Computed values

formula & space group & case & theory & remark & total spin moment m$_s$ of the cell [μ_B] & highest spin moment of any atom [μ_B] \\
\hline
Al$_4$As$_7$Ga$_4$Sb & #8 & neutral missing aluminum atom (v$_\text{Al}$) (site 4 of 4), 32-atom simulation cell & r2SCAN & doubtful: the moment doesn't fit the electron count, so bands are partly filled on this k-mesh & 1.111 & 0.334 \\
MnN2Cl2 & C2/m & neutral N vacancy, 35-atom cell & r2SCAN+rVV10 & not the ground state & 38 & 4.573 \\
beta-GaN & - & nickel dopant on a gallium site (Ni$_\text{Ga}$), 1/16 substitution & r2SCAN+rVV10 & - & 3 & 1.749 \\
AgCNO & #11 & germanium dopant on a nitrogen site (Ge$_\text{N}$), 1/8 substitution & LDA & - & 1 & 0.361 \\